formula	system	functional	remark	energy relative to wurtzite [meV atom⁻¹]
h-BN	P63/mmc symmetry prior to optimization	LDA	doubtful: it includes the strain energy of another functional's geometry	48.01